crystal  space group  case  functional  result
Mg4RhAg  P4/mmm  -  r²SCAN  density 4.746 g/cm³; mean distance to the nearest neighbour 2.761 Å; mean distance from the Rh site to its 8 nearest neighbours 2.694 Å
Ag4CuAu3As4  I-42m  -  HISS  calculated band gap 0.0 eV
CdZn2Te3  Cc  +1.5% isotropic strain within the (001) plane  bond-order (force field)  energy relative to the unstrained cell 3.694 meV/atom; mean in-plane stress, positive in tension 1.301 GPa
Ga4GeP2Se  I-42m  -  SevenNet-0 (machine-learned potential)  elastic constant C44 23.72 GPa; Poisson's ratio (Hill average) 0.340; longitudinal speed of sound in a polycrystal 4.274 km/s; transverse speed of sound in a polycrystal 2.102 km/s; elastic Debye temperature 249.2 K